## Sc4S3 in Cmmm
rMS-RPBEl results
N(E) within ~0.2 eV of E_F: 0.478 states/eV per atom

## C26H12Br4FeO2S12 in C2/c
r2SCAN+D3(BJ) results
N(E) within ~0.4 eV of E_F: 0.091 states/eV per atom
spin polarisation in the vicinity of the Fermi level: -26.92 %
maximum atom-resolved spin moment: 3.843 μB

## Ta2La3N5O2 in I4/mmm
EV93 results
remark: doubtful
directional harmonic mean hole mass ⟨1/m_h*⟩⁻¹: 0.291 mₑ

## Si3Ge5O16 in P1, at 3 GPa
HSE12 results
computed band gap E_g: 6.64 eV

## Ti2Si2MoC5 in P3m1
PBEsol+SOC results
computed band gap E_g: 0.00 eV

## ReMoTiTe6 in Cm
rev-vdW-DF2 results
cell volume per atom: 25.8 Å³/atom

## Ni7Re in P-6m2
PET-OMat-S (machine-learned potential) results
cell volume per atom: 11.2 Å³/atom

## VSeTe in P3m1
rev-vdW-DF2 results
ρ: 6.399 g/cc
nearest-neighbor distance averaged over all atoms: 2.582 Å
a: 3.483 Å
unit-cell edge length c: 19.09 Å
V-site bond length averaged over the 6 nearest neighbours: 2.595 Å

## Al2GeS in I-42d, at 6 GPa
HSE06 results
cell volume per atom: 20.3 Å³/atom

## VPrOSe2 in C2/m, -1.5% (001) biaxial strain
PBEsol results
a: 11.19 Å
b-axis length: 3.744 Å
unit-cell edge length c: 8.317 Å
ρ: 6.974 g/cc
nearest-neighbor distance averaged over all atoms: 2.298 Å
shortest V–neighbor distance in the first coordination shell: 1.946 Å

## Al3In3As4Sb2 in Cm
B1WC results
computed E_g^dir: 0.660 eV

## RuLa3Mg in Pm-3m
LDA results
N(E) within ~0.2 eV of E_F: 0.923 states/eV per atom

## CsAuO in Cmcm
PBEsol results
one-third of the trace of the high-frequency dielectric tensor: 4.029
zero-frequency electronic refractive index (directional average): 2.007

## AgNi2S4 in P2/m
PBEsol results
N(E) within ~0.4 eV of E_F: 0.405 states/eV per atom

## Sc3CoGa3Ge2 in P-62m, -0.75% uniaxial strain along [1-100]
r2SCAN results
a: 6.595 Å
unit-cell edge length c: 3.945 Å
ρ: 6.098 g/cc
nearest-neighbor distance averaged over all atoms: 2.566 Å
shortest Sc–neighbor distance in the first coordination shell: 2.630 Å
longest Sc bond length in the first coordination shell: 3.147 Å

## TaFeBa2O6 in P4/mmm, -0.8% (001) biaxial strain
HSE06 results
remark: not the ground state
maximum atom-resolved spin moment: 4.236 μB